Simulation summary

When Pb-doped Si$_{3}$Ge (P-4m2, 1.5×10²¹ cm⁻³, 12.5% of Ge sites substituted) (ordered-alloy model without spin-orbit coupling, periodic arrangement of neutral dopant atoms, undoped bulk r2SCAN cell dimensions) is calculated with HSE06 on r²SCAN geometries (remark: not checked against measurements), the number of itinerant carriers in the host bands per dopant is 0.00, the calculated band gap of the pristine host is 0.905 eV and the calculated minimum filled-to-empty band gap E$_{gap}$ of the doped material across the Brillouin-zone sampling points is 0.688 eV.